r2SCAN run on NaBaTeF in P4/nmm (remark: doubtful) finished: hole effective mass (harmonic mean over directions) = 0.813 m₀
GFN1-xTB (tight binding) run on anatase titanium dioxide, [001]–[100] shear strain: +1.12% (remark: doubtful) finished: hole effective mass (harmonic mean over directions) = 1.205 m₀ [measured: unstrained TiO2 (anatase, I41/amd): hole mass 0.8 m_e]
r²SCAN+D3(BJ) run on C6H7NO3 in #11 (remark: doubtful) finished: hole effective mass (harmonic mean over directions) = 2.624 m₀
MS-PBEl run on Tl2ZnSnSe4 in I-42m finished: hole effective mass (harmonic mean over directions) = 0.659 m₀